First-principles data

Task: estimate the CCSD(T) with measured sublimation enthalpies result for the reaction Ir(EtCp)(chd)(g) + 9/4 CH3OH(g) → Ir(s) + 13/2 C2H4(g) + 9/4 CO(g) (chd: 1,3-cyclohexadiene).
Answer: change in enthalpy on reaction, ΔH, at 298 K 3.73 eV

Q: What does ωB97M-V with measured sublimation enthalpies give for the reaction 1/2 [RhCl3]2(g) + 3/2 HCHO(g) → Rh(s) + 3/2 CO(g) + 3 HCl(g) (remark: this method missed its lab check)?
A: The change in enthalpy on reaction, ΔH, at 298 K is -2.56 eV.

Q: What does ωB97M(2) with measured sublimation enthalpies and rev-vdW-DF2's formation energy of the solid give for the reaction 8 Al(CH3CH(CH2)CH3)3(g) + RuCl2(CO)3(g) → RuAl6(s) + 2 AlCl(g) + 12 CH3CH(CH3)CH3(g) + 12 CH3C(CH2)CH3(g) + 3 CO(g) (remark: the same calculation in ωB97M-V missed its lab check)?
A: The change in enthalpy on reaction, ΔH, at 298 K is 0.73 eV.

Task: estimate the CCSD(T) with measured sublimation enthalpies result for the reaction MoCp(CO)2(NO)(g) + 2 HCHO(g) → Mo(s) + CO2(g) + 2 C2H2(g) + HCN(g) + 3 CO(g) + 2 H2(g).
Answer: change in enthalpy on reaction, ΔH, at 298 K 3.07 eV

Task: estimate the ωB97M(2) with measured sublimation enthalpies result for the reaction CoCp(CO)2(g) + 1/2 H2(g) → Co(s) + CpH(g) + 2 CO(g) (remark: the same calculation in ωB97M-V missed its lab check).
Answer: change in enthalpy on reaction, ΔH, at 298 K 2.96 eV

Q: What does ωB97M-V with measured sublimation enthalpies and rev-vdW-DF2's formation energy of the solid give for the reaction 2 Ru(dmbd)(CO)3(g) + 3 SiH4(g) → Ru2Si3(s) + 6 C2H2(g) + 6 CO(g) + 10 H2(g) (dmbd: 2,3-dimethylbutadiene) (remark: this method missed its lab check)?
A: The change in enthalpy on reaction, ΔH, at 298 K is 13.13 eV.

Task: estimate the ωB97M-V with measured sublimation enthalpies and rev-vdW-DF2's formation energy of the solid result for the reaction MoO2Cl2(g) + 5/3 Si3H8(g) → MoSi2(s) + SiCl2(g) + 2 SiO(g) + 20/3 H2(g) (remark: this method missed its lab check).
Answer: change in enthalpy on reaction, ΔH, at 298 K -1.05 eV

Q: What does CCSD(T) with measured sublimation enthalpies and rev-vdW-DF2's formation energy of the solid give for the net deposition reaction Ni(PF₃)₄ (g) + 1⁄3 Si₃H₈ (g) -> NiSi (s) + 4 PF₃ (g) + 4⁄3 H₂ (g)?
A: The change in enthalpy on reaction, ΔH, at 298 K is 0.48 eV.

Q: What does ωB97M(2) with measured sublimation enthalpies and rev-vdW-DF2's formation energy of the solid give for the reaction IrF6(g) + 7 AlI3(g) → IrAl(s) + 6 AlFI2(g) + 9/2 I2(g) (remark: the same calculation in ωB97M-V missed its lab check)?
A: The change in enthalpy on reaction, ΔH, at 298 K is -6.97 eV.

Q: What does CCSD(T) with measured sublimation enthalpies give for the reaction Ru(C6H6)(chd)(g) + 31 O3(g) → Ru(s) + 12 CO2(g) + 31 O2(g) + 7 H2O(g) (chd: 1,3-cyclohexadiene)?
A: The change in enthalpy on reaction, ΔH, at 298 K is -115.51 eV.

Task: estimate the ωB97M-V with measured sublimation enthalpies and rev-vdW-DF2's formation energy of the solid result for the reaction Ti(CH3CH(CH3)O)4(g) + 2 SiH2Cl2(g) → TiSi2(s) + 4 CH3C(CH3)O(g) + 2 H2(g) + 4 HCl(g) (remark: this method missed its lab check).
Answer: change in enthalpy on reaction, ΔH, at 298 K 7.22 eV

Q: What does ωB97M-V with measured sublimation enthalpies and rev-vdW-DF2's formation energy of the solid give for the reaction 1/2 [Al(N(CH3)2)3]2(g) + RuO4(g) + 11/2 H2(g) → RuAl(s) + 3 HN(CH3)2(g) + 4 H2O(g) (remark: this method missed its lab check)?
A: The change in enthalpy on reaction, ΔH, at 298 K is -8.92 eV.

Task: estimate the CCSD(T) with measured sublimation enthalpies and rev-vdW-DF2's formation energy of the solid result for the reaction 3 MoBr4(g) + 7/2 SiH2I2(g) → Mo3Si(s) + 5/2 SiBr2(g) + 7 HBr(g) + 7 I(g).
Answer: change in enthalpy on reaction, ΔH, at 298 K 10.25 eV

Q: What does ωB97M-V with measured sublimation enthalpies and rev-vdW-DF2's formation energy of the solid give for the reaction Co(Me-amd)2(g) + 2/3 Si3H8(g) → CoSi2(s) + HMe-amd(g) + CH3NCNCH3(g) + 1/2 C2H4(g) + 8/3 H2(g) (HMe-amd: N,N'-dimethylacetamidine, Me-amd: N,N'-dimethylacetamidinate) (remark: this method missed its lab check)?
A: The change in enthalpy on reaction, ΔH, at 298 K is -1.42 eV.

Q: What does ωB97M-V with measured sublimation enthalpies and rev-vdW-DF2's formation energy of the solid give for the reaction WBr5(g) + 13/4 SiH2Cl2(g) → WSi2(s) + 5/4 SiBr4(g) + 13/2 HCl(g) (remark: this method missed its lab check)?
A: The change in enthalpy on reaction, ΔH, at 298 K is 0.05 eV.

Task: estimate the ωB97M-V with measured sublimation enthalpies and rev-vdW-DF2's formation energy of the solid result for the reaction Ta((CH3)3CN)(N(CH3)2)3(g) + 3 Al(CH3)3(g) → Al3Ta(s) + CH3C(CH2)CH3(g) + 3 CH3NCH2(g) + 5/4 C2H4(g) + HCN(g) + 3/2 H2(g) + 11/2 CH4(g) (remark: this method missed its lab check).
Answer: change in enthalpy on reaction, ΔH, at 298 K 3.46 eV